Relaxed structures from a DFT study of the reaction As2(g) → As2* (adsorption of a growth species) on clean InAs(111)B-2×2

They can include metastable forms and reference structures, such as a clean host or a free molecule. Learned potentials proposed many of the starting structures, and made any amorphous part.

A slab (As48H18In36), relaxed in r2SCAN+rVV10 with the first 45 atoms held:
102
Lattice="14.8993 0 0 7.4496 12.9031 0 0 0 27.5" pbc="T T F"
H 3.526 0.086 6
H 5.761 1.204 6
H 13.061 3.011 6
H 10.976 4.388 6
H 13.211 5.505 6
H 5.611 7.312 6
H 18.425 8.689 6
H 5.761 9.806 6
H 13.061 11.613 6
As 4.966 0 6.51
As 12.416 4.301 6.51
As 4.966 8.602 6.51
H 12.416 0 7.4
H 1.242 2.151 7.4
H 8.691 2.151 7.4
H 4.966 4.301 7.4
H 8.691 6.452 7.4
H 16.141 6.452 7.4
H 12.416 8.602 7.4
H 8.691 10.753 7.4
H 16.141 10.753 7.4
In 4.966 0 9.15
In 12.416 0 9.15
In 1.242 2.151 9.15
In 8.691 2.151 9.15
In 4.966 4.301 9.15
In 12.416 4.301 9.15
In 8.691 6.452 9.15
In 16.141 6.452 9.15
In 4.966 8.602 9.15
In 12.416 8.602 9.15
In 8.691 10.753 9.15
In 16.141 10.753 9.15
As 0 0 10.028
As 7.45 0 10.028
As 3.725 2.151 10.028
As 11.175 2.151 10.028
As 7.45 4.301 10.028
As 14.899 4.301 10.028
As 3.725 6.452 10.028
As 11.175 6.452 10.028
As 7.45 8.602 10.028
As 14.899 8.602 10.028
As 11.175 10.753 10.028
As 18.624 10.753 10.028
In 14.809 0 12.628
In 7.36 4.302 12.628
In 14.81 8.603 12.628
In 7.43 0 12.706
In 11.241 2.102 12.658
In 3.791 2.201 12.658
In 14.88 4.301 12.706
In 3.791 6.402 12.658
In 11.24 6.502 12.658
In 7.43 8.602 12.706
In 11.24 10.704 12.658
In 18.69 10.803 12.658
As 2.477 0 13.18
As 9.927 4.301 13.18
As 17.377 8.602 13.18
As 9.939 0 13.604
As 2.489 4.301 13.604
As 9.939 8.602 13.604
As 13.672 2.146 13.666
As 6.223 2.155 13.666
As 6.223 6.447 13.667
As 13.672 6.456 13.665
As 13.672 10.748 13.666
As 6.223 10.757 13.666
In 2.484 0.001 15.714
In 9.933 4.302 15.715
In 17.382 8.604 15.714
In 10.147 0 16.299
In 13.551 1.965 16.345
In 6.103 2.337 16.344
In 2.696 4.302 16.299
In 6.101 6.268 16.345
In 13.552 6.638 16.344
In 10.146 8.602 16.298
In 13.55 10.568 16.345
In 21.002 10.938 16.344
As 4.839 0.001 16.888
As 1.307 2.042 16.882
As 8.758 2.26 16.881
As 12.288 4.301 16.888
As 8.756 6.343 16.882
As 16.207 6.562 16.88
As 19.737 8.603 16.89
As 16.205 10.645 16.881
As 8.758 10.862 16.881
As 12.401 -0.001 17.618
As 4.951 4.301 17.618
As 12.4 8.602 17.618
As 3.924 0 19.157
As 1.767 1.248 19.152
As 9.216 3.055 19.151
As 11.374 4.301 19.157
As 9.217 5.549 19.152
As 16.663 7.356 19.151
As 18.82 8.603 19.157
As 16.664 9.851 19.151
As 9.216 11.656 19.151

A slab (As50H18In36), relaxed in r2SCAN+rVV10 with the first 45 atoms held:
104
Lattice="14.8993 0 0 7.4496 12.9031 0 0 0 27.5" pbc="T T F"
H 3.526 0.086 6
H 5.761 1.204 6
H 13.061 3.011 6
H 10.976 4.388 6
H 13.211 5.505 6
H 5.611 7.312 6
H 18.425 8.689 6
H 5.761 9.806 6
H 13.061 11.613 6
As 4.966 0 6.51
As 12.416 4.301 6.51
As 4.966 8.602 6.51
H 12.416 0 7.4
H 1.242 2.151 7.4
H 8.691 2.151 7.4
H 4.966 4.301 7.4
H 8.691 6.452 7.4
H 16.141 6.452 7.4
H 12.416 8.602 7.4
H 8.691 10.753 7.4
H 16.141 10.753 7.4
In 4.966 0 9.15
In 12.416 0 9.15
In 1.242 2.151 9.15
In 8.691 2.151 9.15
In 4.966 4.301 9.15
In 12.416 4.301 9.15
In 8.691 6.452 9.15
In 16.141 6.452 9.15
In 4.966 8.602 9.15
In 12.416 8.602 9.15
In 8.691 10.753 9.15
In 16.141 10.753 9.15
As 0 0 10.028
As 7.45 0 10.028
As 3.725 2.151 10.028
As 11.175 2.151 10.028
As 7.45 4.301 10.028
As 14.899 4.301 10.028
As 3.725 6.452 10.028
As 11.175 6.452 10.028
As 7.45 8.602 10.028
As 14.899 8.602 10.028
As 11.175 10.753 10.028
As 18.624 10.753 10.028
In 7.377 4.307 12.633
In 14.825 8.62 12.622
In 22.267 12.896 12.628
In 7.399 0.003 12.689
In 11.226 2.125 12.655
In 3.767 2.197 12.651
In 14.89 4.327 12.691
In 3.811 6.394 12.667
In 11.228 6.491 12.665
In 7.43 8.602 12.718
In 11.237 10.681 12.667
In 18.691 10.793 12.658
As 17.39 8.593 13.195
As 9.927 12.887 13.195
As 9.927 4.301 13.265
As 9.915 0 13.538
As 6.197 2.16 13.625
As 13.681 2.164 13.608
As 2.488 4.303 13.614
As 13.68 6.48 13.628
As 9.932 8.585 13.645
As 6.241 6.444 13.705
As 13.671 10.748 13.677
As 6.218 10.763 13.692
In 17.411 8.572 15.73
In 9.945 12.862 15.729
In 9.951 4.265 15.818
In 17.405 12.863 16.21
In 13.683 2.117 16.267
In 6.074 2.295 16.29
In 2.723 4.307 16.31
In 13.602 6.641 16.294
In 6.16 6.216 16.399
In 10.161 8.528 16.355
In 13.536 10.547 16.357
In 21.066 10.825 16.389
As 1.368 2.021 16.906
As 8.679 2.206 16.854
As 12.369 4.346 16.868
As 16.235 6.553 16.917
As 19.751 8.554 16.941
As 16.198 10.584 16.906
As 8.791 10.826 16.936
As 12.281 12.875 16.922
As 8.801 6.266 17.066
As 12.355 0.09 17.229
As 4.97 4.25 17.629
As 12.436 8.561 17.632
As 1.747 1.232 19.192
As 8.671 2.855 19.21
As 11.811 4.665 19.224
As 16.675 7.357 19.193
As 18.835 8.604 19.21
As 16.693 9.863 19.191
As 9.209 11.647 19.205
As 11.369 12.896 19.197
As 9.357 5.296 19.27
As 12.101 0.46 19.634
As 10.974 2.475 20.101

A slab (As50H18In36), relaxed in r2SCAN+rVV10 with the first 45 atoms held:
104
Lattice="14.8993 0 0 7.4496 12.9031 0 0 0 27.5" pbc="T T F"
H 3.526 0.086 6
H 5.761 1.204 6
H 13.061 3.011 6
H 10.976 4.388 6
H 13.211 5.505 6
H 5.611 7.312 6
H 18.425 8.689 6
H 5.761 9.806 6
H 13.061 11.613 6
As 4.966 0 6.51
As 12.416 4.301 6.51
As 4.966 8.602 6.51
H 12.416 0 7.4
H 1.242 2.151 7.4
H 8.691 2.151 7.4
H 4.966 4.301 7.4
H 8.691 6.452 7.4
H 16.141 6.452 7.4
H 12.416 8.602 7.4
H 8.691 10.753 7.4
H 16.141 10.753 7.4
In 4.966 0 9.15
In 12.416 0 9.15
In 1.242 2.151 9.15
In 8.691 2.151 9.15
In 4.966 4.301 9.15
In 12.416 4.301 9.15
In 8.691 6.452 9.15
In 16.141 6.452 9.15
In 4.966 8.602 9.15
In 12.416 8.602 9.15
In 8.691 10.753 9.15
In 16.141 10.753 9.15
As 0 0 10.028
As 7.45 0 10.028
As 3.725 2.151 10.028
As 11.175 2.151 10.028
As 7.45 4.301 10.028
As 14.899 4.301 10.028
As 3.725 6.452 10.028
As 11.175 6.452 10.028
As 7.45 8.602 10.028
As 14.899 8.602 10.028
As 11.175 10.753 10.028
As 18.624 10.753 10.028
In 14.815 0.001 12.626
In 7.357 4.302 12.631
In 14.807 8.602 12.63
In 7.436 0 12.707
In 11.23 2.101 12.66
In 3.791 2.203 12.658
In 14.885 4.313 12.7
In 3.793 6.403 12.659
In 11.243 6.501 12.659
In 7.435 8.59 12.7
In 11.24 10.702 12.657
In 18.68 10.804 12.661
As 2.48 0 13.183
As 9.924 4.304 13.186
As 17.374 8.599 13.185
As 9.939 0.001 13.623
As 13.674 2.155 13.639
As 2.491 4.303 13.607
As 9.94 8.6 13.607
As 6.225 10.748 13.639
As 6.221 2.153 13.668
As 6.221 6.447 13.677
As 13.671 6.456 13.677
As 13.669 10.75 13.666
In 2.486 0 15.716
In 9.925 4.312 15.721
In 17.374 8.585 15.72
In 10.038 0 16.336
In 13.597 2.028 16.309
In 6.08 2.338 16.346
In 2.699 4.311 16.304
In 10.149 8.589 16.303
In 13.526 10.566 16.344
In 21.047 10.877 16.308
In 6.102 6.269 16.361
In 13.554 6.635 16.36
As 4.828 0 16.907
As 1.327 2.044 16.89
As 8.73 2.278 16.878
As 12.275 4.303 16.907
As 8.755 6.346 16.903
As 16.206 6.552 16.904
As 19.723 8.602 16.908
As 16.177 10.624 16.866
As 8.777 10.856 16.889
As 12.406 0 17.46
As 4.947 4.304 17.63
As 12.397 8.599 17.629
As 16.653 9.898 19.147
As 3.908 -0.001 19.177
As 1.749 1.246 19.164
As 9.205 3.016 19.158
As 11.354 4.254 19.177
As 9.208 5.536 19.171
As 16.657 7.367 19.17
As 18.797 8.66 19.175
As 9.199 11.654 19.164
As 17.092 12.831 20.149
As 19.251 12.868 20.129

A slab (As50H18In36), relaxed in r2SCAN+rVV10 with the first 45 atoms held:
104
Lattice="14.8993 0 0 7.4496 12.9031 0 0 0 27.5" pbc="T T F"
H 3.526 0.086 6
H 5.761 1.204 6
H 13.061 3.011 6
H 10.976 4.388 6
H 13.211 5.505 6
H 5.611 7.312 6
H 18.425 8.689 6
H 5.761 9.806 6
H 13.061 11.613 6
As 4.966 0 6.51
As 12.416 4.301 6.51
As 4.966 8.602 6.51
H 12.416 0 7.4
H 1.242 2.151 7.4
H 8.691 2.151 7.4
H 4.966 4.301 7.4
H 8.691 6.452 7.4
H 16.141 6.452 7.4
H 12.416 8.602 7.4
H 8.691 10.753 7.4
H 16.141 10.753 7.4
In 4.966 0 9.15
In 12.416 0 9.15
In 1.242 2.151 9.15
In 8.691 2.151 9.15
In 4.966 4.301 9.15
In 12.416 4.301 9.15
In 8.691 6.452 9.15
In 16.141 6.452 9.15
In 4.966 8.602 9.15
In 12.416 8.602 9.15
In 8.691 10.753 9.15
In 16.141 10.753 9.15
As 0 0 10.028
As 7.45 0 10.028
As 3.725 2.151 10.028
As 11.175 2.151 10.028
As 7.45 4.301 10.028
As 14.899 4.301 10.028
As 3.725 6.452 10.028
As 11.175 6.452 10.028
As 7.45 8.602 10.028
As 14.899 8.602 10.028
As 11.175 10.753 10.028
As 18.624 10.753 10.028
In 14.802 0.019 12.623
In 7.378 4.306 12.625
In 14.761 8.463 12.637
In 7.437 0.006 12.691
In 11.247 2.105 12.664
In 3.782 2.216 12.652
In 14.817 4.415 12.718
In 3.789 6.399 12.664
In 11.38 6.48 12.669
In 7.42 8.6 12.691
In 11.235 10.713 12.658
In 18.678 10.792 12.654
As 2.473 0.009 13.173
As 9.949 4.323 13.161
As 17.352 8.594 13.16
As 9.942 8.572 13.524
As 9.94 -0.001 13.601
As 6.22 2.159 13.647
As 17.363 4.302 13.59
As 13.7 10.726 13.585
As 6.221 10.763 13.647
As 13.687 2.173 13.653
As 6.226 6.445 13.666
As 13.675 6.452 13.938
In 2.469 0.025 15.702
In 9.915 4.317 15.691
In 17.382 8.625 15.689
In 9.948 8.626 16.186
In 13.633 10.749 16.231
In 10.155 0.012 16.289
In 13.557 1.92 16.316
In 6.116 2.359 16.314
In 2.735 4.272 16.268
In 6.089 6.264 16.339
In 20.974 10.94 16.313
As 4.82 0.051 16.884
As 1.306 2.044 16.907
As 8.749 2.263 16.859
As 12.233 4.2 16.93
As 8.741 6.325 16.908
As 16.322 6.555 16.913
As 19.741 8.61 16.869
As 16.233 10.649 16.906
As 8.721 10.904 16.875
As 12.375 8.657 17.177
In 13.704 6.375 17.313
As 4.965 4.292 17.621
As 19.847 12.888 17.621
As 1.779 1.224 19.172
As 9.11 3.023 19.154
As 11.306 4.194 19.198
As 9.209 5.522 19.177
As 16.785 7.354 19.185
As 18.896 8.679 19.16
As 16.683 9.835 19.174
As 9.229 11.629 19.155
As 11.386 12.875 19.161
As 12.37 8.676 19.637
As 13.511 6.767 19.999

A slab (As50H18In36), relaxed in r2SCAN+rVV10 with the first 45 atoms held:
104
Lattice="14.8993 0 0 7.4496 12.9031 0 0 0 27.5" pbc="T T F"
H 3.526 0.086 6
H 5.761 1.204 6
H 13.061 3.011 6
H 10.976 4.388 6
H 13.211 5.505 6
H 5.611 7.312 6
H 18.425 8.689 6
H 5.761 9.806 6
H 13.061 11.613 6
As 4.966 0 6.51
As 12.416 4.301 6.51
As 4.966 8.602 6.51
H 12.416 0 7.4
H 1.242 2.151 7.4
H 8.691 2.151 7.4
H 4.966 4.301 7.4
H 8.691 6.452 7.4
H 16.141 6.452 7.4
H 12.416 8.602 7.4
H 8.691 10.753 7.4
H 16.141 10.753 7.4
In 4.966 0 9.15
In 12.416 0 9.15
In 1.242 2.151 9.15
In 8.691 2.151 9.15
In 4.966 4.301 9.15
In 12.416 4.301 9.15
In 8.691 6.452 9.15
In 16.141 6.452 9.15
In 4.966 8.602 9.15
In 12.416 8.602 9.15
In 8.691 10.753 9.15
In 16.141 10.753 9.15
As 0 0 10.028
As 7.45 0 10.028
As 3.725 2.151 10.028
As 11.175 2.151 10.028
As 7.45 4.301 10.028
As 14.899 4.301 10.028
As 3.725 6.452 10.028
As 11.175 6.452 10.028
As 7.45 8.602 10.028
As 14.899 8.602 10.028
As 11.175 10.753 10.028
As 18.624 10.753 10.028
In 14.808 -0.001 12.627
In 7.361 4.298 12.627
In 14.811 8.605 12.628
In 7.431 -0.001 12.707
In 11.24 2.101 12.657
In 3.794 2.198 12.657
In 14.88 4.3 12.706
In 3.787 6.41 12.66
In 11.243 6.504 12.658
In 7.431 8.601 12.706
In 11.242 10.704 12.657
In 18.687 10.803 12.659
As 2.476 -0.001 13.177
As 9.929 4.303 13.176
As 17.374 8.608 13.202
As 9.94 0.002 13.606
As 2.492 4.299 13.598
As 9.94 8.603 13.604
As 13.671 2.145 13.666
As 6.224 2.154 13.668
As 6.223 6.445 13.661
As 13.675 6.457 13.666
As 13.671 10.748 13.669
As 6.221 10.755 13.666
In 9.947 4.311 15.71
In 17.382 8.606 15.741
In 9.919 12.898 15.711
In 10.144 0.014 16.303
In 13.548 1.964 16.343
In 6.107 2.328 16.349
In 2.702 4.286 16.289
In 6.114 6.253 16.336
In 13.556 6.64 16.344
In 10.149 8.605 16.297
In 20.997 10.937 16.343
In 13.542 10.575 16.351
As 4.824 0.001 16.88
As 1.302 2.036 16.882
As 8.764 2.273 16.873
As 12.296 4.305 16.892
As 8.766 6.344 16.883
As 16.213 6.541 16.876
As 19.753 8.587 16.886
As 16.195 10.665 16.883
As 8.75 10.857 16.883
As 4.953 4.295 17.617
As 12.402 8.602 17.622
As 19.848 12.901 17.622
As 9.221 3.056 19.149
As 16.696 7.305 19.149
As 16.685 9.814 19.129
As 1.757 1.242 19.151
As 11.381 4.308 19.16
As 9.225 5.555 19.153
As 18.849 8.55 19.156
As 9.207 11.651 19.153
As 11.369 12.9 19.153
As 7.293 0.276 19.674
As 15.547 11.774 21.041

A slab (As50H18In36), relaxed in r2SCAN+rVV10 with the first 45 atoms held:
104
Lattice="14.8993 0 0 7.4496 12.9031 0 0 0 27.5" pbc="T T F"
H 3.526 0.086 6
H 5.761 1.204 6
H 13.061 3.011 6
H 10.976 4.388 6
H 13.211 5.505 6
H 5.611 7.312 6
H 18.425 8.689 6
H 5.761 9.806 6
H 13.061 11.613 6
As 4.966 0 6.51
As 12.416 4.301 6.51
As 4.966 8.602 6.51
H 12.416 0 7.4
H 1.242 2.151 7.4
H 8.691 2.151 7.4
H 4.966 4.301 7.4
H 8.691 6.452 7.4
H 16.141 6.452 7.4
H 12.416 8.602 7.4
H 8.691 10.753 7.4
H 16.141 10.753 7.4
In 4.966 0 9.15
In 12.416 0 9.15
In 1.242 2.151 9.15
In 8.691 2.151 9.15
In 4.966 4.301 9.15
In 12.416 4.301 9.15
In 8.691 6.452 9.15
In 16.141 6.452 9.15
In 4.966 8.602 9.15
In 12.416 8.602 9.15
In 8.691 10.753 9.15
In 16.141 10.753 9.15
As 0 0 10.028
As 7.45 0 10.028
As 3.725 2.151 10.028
As 11.175 2.151 10.028
As 7.45 4.301 10.028
As 14.899 4.301 10.028
As 3.725 6.452 10.028
As 11.175 6.452 10.028
As 7.45 8.602 10.028
As 14.899 8.602 10.028
As 11.175 10.753 10.028
As 18.624 10.753 10.028
In 14.818 0 12.63
In 7.361 4.3 12.627
In 14.809 8.603 12.627
In 7.429 0 12.707
In 11.238 2.101 12.657
In 3.792 2.199 12.658
In 14.879 4.302 12.706
In 3.792 6.4 12.658
In 11.241 6.504 12.658
In 7.43 8.602 12.706
In 11.242 10.706 12.659
In 18.688 10.804 12.657
As 2.484 0 13.203
As 9.928 4.303 13.177
As 17.376 8.6 13.177
As 9.937 0 13.605
As 2.489 4.299 13.604
As 9.939 8.605 13.603
As 13.67 2.145 13.661
As 6.223 2.156 13.667
As 6.223 6.446 13.666
As 13.672 6.457 13.667
As 13.673 10.746 13.67
As 6.221 10.757 13.661
In 2.485 0.002 15.742
In 9.935 4.317 15.71
In 17.384 8.589 15.71
In 10.137 0.001 16.302
In 13.533 1.97 16.336
In 6.114 2.342 16.348
In 2.697 4.299 16.297
In 6.103 6.262 16.343
In 13.553 6.641 16.345
In 10.146 8.606 16.297
In 20.984 10.934 16.336
In 13.562 10.562 16.352
As 4.862 0.001 16.888
As 1.286 2.049 16.879
As 8.765 2.272 16.872
As 12.284 4.31 16.892
As 8.757 6.35 16.886
As 16.207 6.555 16.885
As 19.734 8.593 16.889
As 16.214 10.633 16.876
As 8.737 10.857 16.878
As 12.394 -0.001 17.617
As 4.949 4.299 17.622
As 12.398 8.603 17.623
As 3.886 0.002 19.134
As 9.213 3.057 19.148
As 9.164 11.658 19.149
As 1.711 1.246 19.15
As 11.371 4.31 19.16
As 9.216 5.557 19.156
As 16.67 7.344 19.154
As 18.826 8.591 19.159
As 16.667 9.845 19.151
As 15.22 12.899 19.67
As 13.605 12.861 21.041

A slab (As50H18In36), relaxed in r2SCAN+rVV10 with the first 45 atoms held:
104
Lattice="14.8993 0 0 7.4496 12.9031 0 0 0 27.5" pbc="T T F"
H 3.526 0.086 6
H 5.761 1.204 6
H 13.061 3.011 6
H 10.976 4.388 6
H 13.211 5.505 6
H 5.611 7.312 6
H 18.425 8.689 6
H 5.761 9.806 6
H 13.061 11.613 6
As 4.966 0 6.51
As 12.416 4.301 6.51
As 4.966 8.602 6.51
H 12.416 0 7.4
H 1.242 2.151 7.4
H 8.691 2.151 7.4
H 4.966 4.301 7.4
H 8.691 6.452 7.4
H 16.141 6.452 7.4
H 12.416 8.602 7.4
H 8.691 10.753 7.4
H 16.141 10.753 7.4
In 4.966 0 9.15
In 12.416 0 9.15
In 1.242 2.151 9.15
In 8.691 2.151 9.15
In 4.966 4.301 9.15
In 12.416 4.301 9.15
In 8.691 6.452 9.15
In 16.141 6.452 9.15
In 4.966 8.602 9.15
In 12.416 8.602 9.15
In 8.691 10.753 9.15
In 16.141 10.753 9.15
As 0 0 10.028
As 7.45 0 10.028
As 3.725 2.151 10.028
As 11.175 2.151 10.028
As 7.45 4.301 10.028
As 14.899 4.301 10.028
As 3.725 6.452 10.028
As 11.175 6.452 10.028
As 7.45 8.602 10.028
As 14.899 8.602 10.028
As 11.175 10.753 10.028
As 18.624 10.753 10.028
In 3.79 2.199 12.649
In 7.35 4.293 12.618
In 11.255 6.506 12.648
In 14.812 8.603 12.619
In 14.795 0.032 12.652
In 11.255 2.078 12.696
In 14.86 4.255 12.706
In 3.792 6.397 12.652
In 7.451 8.565 12.681
In 11.245 10.7 12.651
In 18.673 10.83 12.685
In 14.925 12.899 12.705
As 9.926 4.305 13.126
As 17.383 8.604 13.158
As 9.923 12.899 13.157
As 6.219 2.143 13.644
As 2.485 4.299 13.581
As 13.686 6.452 13.642
As 9.954 8.598 13.604
As 6.254 10.707 13.613
As 13.676 10.75 13.647
As 9.933 0.01 13.72
As 6.218 6.432 13.668
As 13.666 2.153 13.787
In 9.813 4.509 15.638
In 2.513 0.023 15.684
In 17.343 8.587 15.685
In 6.014 2.357 16.301
In 2.7 4.291 16.263
In 6.062 6.192 16.338
In 13.576 6.721 16.3
In 10.228 8.603 16.29
In 6.381 10.446 16.269
In 13.559 10.557 16.314
In 9.836 0.17 16.533
In 13.564 2.321 16.587
As 8.637 2.512 16.839
As 12.13 4.528 16.844
As 16.197 6.528 16.848
As 20.02 12.613 16.846
As 1.362 2.043 16.879
As 8.679 6.48 16.906
As 19.66 8.456 16.922
As 16.181 10.599 16.883
As 8.917 10.856 16.916
As 12.32 12.893 16.852
As 4.904 4.275 17.645
As 12.443 8.624 17.645
As 13.267 0.888 18.889
As 18.632 12.623 18.879
As 4.032 0.013 19.141
As 9.151 3.176 19.131
As 11.3 4.422 19.135
As 16.6 7.268 19.138
As 1.879 1.268 19.152
As 9.147 5.667 19.17
As 18.75 8.537 19.194
As 16.598 9.765 19.155
As 9.306 11.691 19.189
